Calculated properties

We ran r2SCAN+rVV10 on cubic ordered In0.75Al0.25Bi in P-43m, no. 215 and found that its formation energy is 0.1 eV per atom.
When a (111)-oriented surface of tetragonal CoRu6Si in P4/mmm, no. 123 is calculated with DFT (r2SCAN), the surface energy is 2.4 J/m².
When NaSrHg in Pnma is calculated with r2SCAN+rVV10, the volume is 32 Å³ per atom.
When tetragonal V2Ni in P42/mnm, no. 136 is calculated with Meep, on r2SCAN, the contrast of the mask's dense lines is 92.0 % and the mask's difference in best focus between two pitches is 13.9 nm.
We ran a fit to the RPA's screening (on r2SCAN's bands) on pseudobrookite-type aluminium titanate and found that its inverse range of the screening is 1.41 Å⁻¹.
We ran G0W0 from r2SCAN on monoclinic Sr2Pd in C2/m, no. 12 and found that its lifetime of electrons at 2 eV by G0W0 is 3.6 fs, its inelastic mean free path of electrons at 2 eV by G0W0 is 1.1 nm, its inelastic mean free path of electrons at 5 eV by G0W0 is 0.3 nm, its lifetime of holes at 2 eV by G0W0 is 8.6 fs and its inelastic mean free path of holes at 2 eV by G0W0 is 1.5 nm.
When monoclinic Y4MnSe7 in Cm, no. 8 is calculated with time-dependent r2SCAN, the main peak of electron energy loss by TDDFT is 17.7 eV.
When hexagonal Li5Ni3N3 in P-62m, no. 189 is calculated with DFT-PBEsol, the resistivity at 300 K of a square wire 8 nm wide is 2.0 μΩ cm.
We ran DFT (r2SCAN) on the (010) surface of Sm2Dy3Ge4 in P21/c and found that its surface energy is 1.2 J/m².
We ran r2SCAN+rVV10 on a (001)-oriented surface of tetragonal Hg3BeS4 in I-42m, no. 121 and found that its ionization energy is 5.8 eV.
We ran DFT (r2SCAN) on MnRu3 in P63/mmc and found that its shear modulus is 133 GPa and its Young's modulus is 335 GPa.
When orthorhombic AgMg2InSe4 in Pmn21, no. 31 is calculated with hybrid DFT (HSE06), the calculated least direct gap is 2.26 eV.